Simulation summary

Crystal, Space group, Case, Method, Remark, Result
N5V2W3, Cm, "neutral O interstitial, 30-atom cell", DFT-HSE06, -, DOS near EF (about ±0.4 eV) 0.345 states/eV per atom
NbGa, I41/amd, -, PET-OMAD-S (machine-learned potential), -, ΔHf -0.36 eV per atom
BiSbSTeSe, Cm, -, rev-vdW-DF2, -, directionally averaged hole effective mass (harmonic mean) 0.282 m_e; enthalpy of mixing ΔH_mix from the Cm end members BiSbSTe2 and BiSbSSe2 11.36 meV atom⁻¹
BaPt3, R-3m, -, DFT-PBEsol, -, DOS near EF (about ±0.2 eV) 0.530 states/eV per atom; Hill-averaged shear modulus GH 35.20 GPa; Young's modulus (Voigt–Reuss–Hill average) 93.09 GPa; elastic constant C11 279.1 GPa; elastic constant C12 83.21 GPa; elastic constant C13 4.21 GPa
Ag2Ti, P6/mmm, -, EAM (force field), -, B0 116 GPa
La2PSb2Sc2, I4/mmm, "(100) facet, 9.6 Å film", DFT-HSE06, -, DOS near EF (about ±0.2 eV) 0.844 states/eV per atom
Hg2Se3Zn, P3m1, "(11-20) facet, 10.5 Å film", TASK, -, EA 4.28 eV
Bi2CaZn2, P-3m1, "(11-20) facet, 9.1 Å film", vdW-DF3-opt2, -, EA 3.61 eV
CdHg2SeTe2, Cmc21, "(100) surface, 6.7 Å film", DFT-r2SCAN, -, IP 5.73 eV
Ga3PAsSb, P21, "Sn substituting for Sb, 1 in 8", DFT-HSE06, -, computed largest Eg near the Fermi energy 0.576 eV; computed electronic gap between occupied and empty levels 0.000 eV
Pb4SSe4Sn, C2/m, -, DFT-HSE06, -, computed smallest direct gap 0.542 eV
AsBa2GaP, Pmmn, -, DFT-PBEsol, -, DOS near EF (about ±0.2 eV) 0.386 states/eV per atom
Co2Ni3Si10, Immm, -, DFT-PBEsol, -, DOS near EF (about ±0.4 eV) 0.178 states/eV per atom
La8AgSn2, C2/m, "(100) surface, 9.4 Å film", BEEF-vdW, -, E_vac − EF 3.28 eV
CoPtSi4TiW, Cm, -, DFT-HSE06, doubtful: it includes the strain energy of another functional's geometry, ΔHf -0.33 eV per atom
Al4CoNi5Ta2, I4/mmm, -, MACE-MPA-0 (machine-learned potential), -, B0 180 GPa